Simulation summary

BN in F-43m, substitutional vanadium impurity at the boron site, charge 0, spin 1, about Td symmetry, nucleus: B with 4 N at 1.55 to 1.57 Å, 4.44 Å from the atom with the most spin, mean of 12 alike / HSE06 hybrid DFT / nuclear quadrupole coupling constant of ¹¹B -0.10 MHz / ∫(ρ↑ − ρ↓) dV over the atom's Voronoi cell 0.000 electrons